{"formula": "(NH4)2Cd(NH3)2(C2O4)Cl2", "sg": "P-1", "xc": "DFT-r2SCAN", "optical dielectric constant calculated with r2SCAN": 2.65}